AlB2-type YB2, (10-11) face, 15.9 Å film; r2SCAN+D3(BJ); work function: 3.20 eV
Zr4NiGa (space group #97); optB88-vdW; calculated band gap: 0.00 eV